net reaction RhH(PF₃)₄ + 1/8 (CH₃)₃CNH₂ → Rh + 4 PF₃ + 1/2 CH₄ + 1/8 NH₃ (solid Rh, all other species gaseous) | ωB97M(2) with measured sublimation enthalpies (remark: the same calculation in ωB97M-V missed its lab check) | reaction enthalpy at 298 K 1.82 eV
ZnInGaO₄ (zinc indium gallium oxide) [R3m], O vacancy, ordered model, (1 Ga + 3 In)-coordinated O site, neutral, 1e20 defects/cm³, 300 K, relaxation-time approximation | PBEsol (partly with r2SCAN force constants) + T-matrix and Boltzmann transport (remark: the same calculation in r2SCAN missed its lab check; the real, disordered material conducts heat much less well; a lower structure may have been missed; this charge state may not be the stable one) | phonon frequency at 50% cumulative lattice thermal conductivity 1.3 THz | Λph at 50% cumulative κph 250 nm
a 4-atom Ir cluster on monolayer MoTe2, lowest form found, unreacted with the surface | PBEsol (remark: the same calculation in r2SCAN+rVV10 missed its lab check; rests on an intact structure that is metastable against reacting with the surface) | energy gain per atom on clustering of isolated adatoms (positive if clustering is favorable) 1.18 eV | reaction energy for cluster(N) → cluster(N−1) + isolated adatom, all adsorbed 2.29 eV | energy per atom relative to the bulk metal 2.93 eV | mean adsorption energy per atom relative to free atoms (positive = exothermic) 5.44 eV | fragmentation energy into adsorbed clusters of 2 and 2 atoms 3.74 eV
Ni₂Si (nickel silicide) [Pnma], Cᵢ migration, in the slowest direction, along [100] | r2SCAN + harmonic transition-state theory (remark: not checked against measurements) | common logarithm of the diffusion constant in m² s⁻¹ at 100 °C -25.4 | common logarithm of the diffusion constant in m² s⁻¹ at 400 °C -16.6 | common logarithm of the diffusion constant in m² s⁻¹ at 800 °C -12.6 | activation energy for diffusion from the Arrhenius slope at 400 °C 1.45 eV | common logarithm of the diffusion frequency factor D₀ in m²/s at 400 °C -5.8
alpha-quartz SiO2 [P3221], C on Si's site next to interstitial Cu, charge +1, C2 symmetry, atom: the defect's C, with 4 O as neighbours | r²SCAN (remark: the structure may be metastable in r2SCAN) | maximum eigenvalue of the atom's 3×3 on-site Hessian block (all other atoms frozen) 47.1 eV/Å² | middle eigenvalue of the on-site force-constant matrix with all other atoms held fixed 38.2 eV/Å² | smallest eigenvalue of the on-site force-constant matrix with all other atoms held fixed 30.8 eV/Å²
(2×1)-reconstructed Si(100) carrying one H on every dimer atom, etch step (*Ge)2(*GeH)SiH + HCl(g) → (*Ge)(*GeH)SiHCl + *GeH (HCl breaking the Si-Ge back bond; Ge in place of three of the site's Si neighbours), 1.18 nm² cell | rev-vdW-DF2//r2SCAN+rVV10 (remark: r2SCAN+rVV10 missed its lab check on barriers; a lower path may exist; other bonds change too) | E(TS) − E(adsorbed state) 1.21 eV | relative energy of the transition state, with the separated reactants as zero 1.05 eV | effective barrier, defined as the largest rise from any state to a later state 1.21 eV
dissociation of adsorbed Cp into adsorbed cyclo[CCHCHCHCH] and an adsorbed H atom on Ru(10-11) | optB88-vdW//rev-vdW-DF2 (remark: the same calculation in rev-vdW-DF2 missed its lab check) | Ea from the adsorbed reactant 0.69 eV
monoclinic HfO₂ [P2₁/c], Rh-for-Hf substitution, net spin 1 μB at charge -4 and 0 μB at charge -5 | DD-r2SCAN (remark: one charge is never the lowest (negative U); such barriers missed their lab check, and real ones can be far lower) | classical electron-capture energy barrier from the crossing of the configuration-coordinate curves, initial charge -4 0.04 eV | Marcus barrier height for electron trapping at the defect with charge -4 0.02 eV
freestanding Hf₀.₅Zr₀.₅O₂ membrane with (010) faces and 6 cation layers, derived from the monoclinic P21/c polymorph, Hf and Zr in alternate planes, with 2 HCl taken up on each face per 27 Å² cell | LDA on r2SCAN+rVV10 geometries (remark: not checked against measurements) | surface energy (mean of both faces, relative to the crystal and free HCl at 0 K) -0.46 J/m^2 | total energy referenced to the bulk monoclinic (P21/c) crystal and isolated HCl molecules at T = 0 K -126.5 meV per cation | average adsorption energy E_ads per HCl molecule, referenced to the clean slab (negative if favourable) -1.745 eV
bixbyite In₂O₃ [Ia-3], Cr-for-In substitution, C2-symmetric In site, charge +1, 2 unpaired electrons, no free-carrier scattering | r2SCAN + T-matrix and Boltzmann transport (remark: this method missed its lab check on dopants that give free carriers; the defect's scattering is probably a little low; leaves out scattering by the defect's spin or reorientation) | lattice thermal conductivity (LTC) with 1 × 10^17 defects/cm^3 at T = 300 K 13.4 W m⁻¹ K⁻¹ | phonon heat conductivity for 1 × 10¹⁸ defects per cubic centimetre at 300 K 13.4 W m⁻¹ K⁻¹ | 300 K lattice thermal conductivity at a defect density of 1E19 cm-3 13.3 W m⁻¹ K⁻¹ | lattice thermal conductivity at 300 K for a defect concentration of 1 × 10²⁰ cm⁻³ 12.5 W m⁻¹ K⁻¹ | κph (T = 300 K, n_def = 1 × 10²¹ cm⁻³) 9.32 W m⁻¹ K⁻¹
abstraction Zn(C₂H₅)₂(g) + H(g) → Zn(CH₃CH)(C₂H₅)(g) + H₂(g) | CCSD(T)//ωB97X-D3(BJ) (remark: the same calculation in ωB97M-V missed its lab check on activation energies; its basis overbinds saddles with such heavy atoms, so the barrier is probably too low) | ΔH‡ (298 K, doublet path, vs. separated reactants) 21.2 kJ mol⁻¹
wurtzite GaN [P63mc], Rh on Ga's site | r²SCAN | nearest-neighbour Rh–N distance, charge state -1 2.12 Å | Rh displacement from the ideal lattice site, charge state -1 0.06 Å